[derived from HSE06, and from the study of a defect (r²SCAN, against HSE06's band edges)] tetragonal Sr2Al2S5 (P41212, No. 92), substitutional Fe impurity at the Al site (FeAl): distance of Fe's acceptor level from the nearer band edge = 2.02 eV